We ran rev-vdW-DF2 on H2O on Si-terminated hexagonal MoSi2(10-11) (remark: this method missed its lab check on binding energies) and found that its free energy of adsorption with harmonic vibrational contributions at 200 °C and 10 Pa is 0.71 eV, its free energy of adsorption with harmonic vibrational contributions at 300 °C and 10 Pa is 0.93 eV and its free energy of adsorption with harmonic vibrational contributions at 400 °C and 10 Pa is 1.15 eV.
When Hhfac adsorbed on Ru(0001) (Hhfac: hexafluoroacetylacetone (enol)) is calculated with optB88-vdW//rev-vdW-DF2 (remark: the same calculation in rev-vdW-DF2 missed its lab check on binding energies), the free energy of adsorption with harmonic vibrational contributions at 200 °C and 10 Pa is -0.81 eV, the free energy of adsorption with harmonic vibrational contributions at 300 °C and 10 Pa is -0.50 eV and the free energy of adsorption with harmonic vibrational contributions at 400 °C and 10 Pa is -0.19 eV.
When SiF4 adsorbed on Mo(321) is calculated with rev-vdW-DF2 (remark: this method missed its lab check on binding energies), the free energy of adsorption with harmonic vibrational contributions at 200 °C and 10 Pa is 0.79 eV, the free energy of adsorption with harmonic vibrational contributions at 300 °C and 10 Pa is 1.00 eV and the free energy of adsorption with harmonic vibrational contributions at 400 °C and 10 Pa is 1.21 eV.